BN(CH3)2(ads) → N(CH3)2(ads) + B(ads) on the Mo(111) surface by harmonic transition-state theory on optB88-vdW//rev-vdW-DF2 (remark: the same calculation in rev-vdW-DF2 missed its lab check on barriers; a lower minimum than the products' lies just after the saddle) => log10 of the backward rate constant in s⁻¹ (300 °C, per site at unit coverages) 4.9